DFT results

crystal	system	theory	remark	result
Sn on Ga's site with added H near the interface of amorphous SiO2 on β-Ga2O3(-201)	2.6 Å on the β-Ga2O3 side of interface 1	HSE06	one site in one model; a metastable level; its depth differs with its charge; this method missed its lab check	defect transition energy (+2/+1) measured upward from the top of the β-Ga2O3 valence band 3.74 eV
N on O's site with added H near the interface of amorphous Al2O3 on β-Ga2O3(-201)	3.3 Å into the β-Ga2O3 from interface 1	r2SCAN	one site in one model; one charge is only metastable; the passivant doesn't stay bonded at the defect; the same calculation in HSE06 missed its lab check	defect transition energy (+1/0) measured upward from the top of the β-Ga2O3 valence band -0.01 eV